DFT results

revTPSS predicts that Al4SbAs3 (space group P-43m) has a computed band gap of 0.8 eV.
HSE06 hybrid DFT gives tetragonal ordered Zr0.25Ti0.75C (space group I4/mmm, no. 139) a computed band gap of 0.0 eV.
WC gives Sr2PtAu (space group P4/mmm) a computed band gap of 0.0 eV.
DD-r2SCANH gives tetragonal AlGa2P3 (space group I-4m2, no. 119) a computed band gap of 2.4 eV.
HISS+SOC predicts that tetragonal CuZrBa (space group P4/nmm, no. 129) (lattice parameters set to BaZrPt values) has a computed band gap of 0.0 eV.
DFT-LDA predicts that orthorhombic Sn3Si6C (space group Imm2, no. 44) (external pressure of 1 GPa) has a computed band gap of 0.0 eV.
r2SCAN+rVV10+SOC gives cubic LuBa2PO6 (space group Fm-3m, no. 225) (+1.6% (001) biaxial strain) a computed band gap of 5.1 eV.
rVV10 gives trigonal ordered WSe1.5Te0.5 (space group P3m1, no. 156) (+1.5% (0001) biaxial strain) a computed band gap of 0.6 eV.